Computed values

Crystal; Symmetry; System; Method; Remark; Result
hydroxylated monoclinic HfO2(-111), with 2.3 terminal OH and 2.3 bridging OH per nm²; -; "Zr atom (in C7H11NZr; bonded to N and 5 C, and to 4 O of the surface) of the adsorbed product of the step O-H* + O-Zr(C5H5)(NMe2)2* → (O)2Zr(C5H5)(NMe2)* + HNMe2 (earlier: ZrCp(NMe2)3 binds at O-H and loses NMe2 as HNMe2), coverage 0.76 per nm²"; HSE06 ΔSCF on r2SCAN+rVV10 geometries; "its lab check passed, but had no case like this; its calibration, in a metal, may not carry over; the product may have lower forms; less sure for a transition metal in a compound"; E_B(Zr 3d5/2) (adsorbate-free surface E_vac = 0, calibrated to one experimental line) 185.88 eV
a Si vacancy near the interface of Si3N4 on Si(001); -; 9.3 Å into the Si from interface 1, at a site bonded to 4 Si; TASK; "one site in one model; one charge is only metastable; the same calculation in HSE06 missed its lab check"; (+2/+1) charge transition level above the Si VBM -0.40 eV
tetragonal HfO2:Sr,Nb (P42/nmc, 3.12% Sr and 6.25% Nb relative to all cations); -; cell and ions relaxed to zero stress, single Hf29Nb2SrO64 SQS cell; r2SCAN+rVV10; "this method missed its lab check; the tetragonal cell is distorted, and is tetragonal only on average"; ΔE vs. Pca2_1 45.2 meV per formula unit
fcc nickel; -; Cr_Ni-v_Ni associate, in the most stable geometry along its diffusion pathway; RPBE; "a rival form or path lies close; this method missed its lab check"; "lowest eigenvalue of the elastic dipole tensor (positive for lattice expansion) -3.7 eV; intermediate eigenvalue of the elastic dipole tensor (positive for lattice expansion) -2.7 eV; maximum eigenvalue of the elastic dipole tensor P_ij (positive = expansive) -2.3 eV"
amorphous form of Ga2O3; -; O atom (bonded to 4 Ga at 1.91 to 2.14 Å), defect-free, melt-quenched sample 5; r2SCAN with semicore states; "such values missed their lab check; a learned potential made the glass"; ¹⁷O quadrupolar coupling constant C_Q 2.69 MHz
dimerized silicon (100)-(2×1) with one Si–H bond per dimer atom; -; reaction Si-H* + MgCp2 → Si-C5H5* + MgH(C5H5) (ligand's swap with surface hydrogen), lateral cell size 1.18 nm²; transition-state theory on rev-vdW-DF2//r2SCAN+rVV10; not checked against measurements; "decadic logarithm of the unimolecular rate constant (s⁻¹) for reaction of the adsorbed complex at 100 °C -6.0; decadic logarithm of the unimolecular rate constant (s⁻¹) for reaction of the adsorbed complex at 200 °C -2.0; decadic logarithm of the unimolecular rate constant (s⁻¹) for reaction of the adsorbed complex at 300 °C 0.6; decadic logarithm of the unimolecular rate constant (s⁻¹) for reaction of the adsorbed complex at 400 °C 2.4"
Os2Al3; I4/mmm; free-standing 0.63 nm diameter [110] nanowire, 10 atoms per repeat, as Al6Os4, 300 K, current along the wire; RPBE on rescaled r2SCAN geometries; "not checked against measurements; functionals differ widely on its moments"; "ballistic conductance G_b with E_F shifted by -0.2 eV 2.83 G₀; ballistic conductance G_b with E_F shifted by -0.1 eV 3.00 G₀; ballistic conductance G_b with E_F shifted by +0.1 eV 3.63 G₀; ballistic conductance G_b with E_F shifted by +0.2 eV 3.74 G₀"
magnesium oxide; Fm-3m; Ga_Mg-Sc_Mg associate, charge +1, spin 1/2, about C2v symmetry, nucleus: O with 5 Mg at 2.07 to 2.13 Å and 1 Ga at 2.17 Å, 2.17 Å from the atom with the most spin, mean of 2 alike; HSE06; this charge is never the stable one; p contribution to the site's PAW-sphere spin magnetisation 0.056 electrons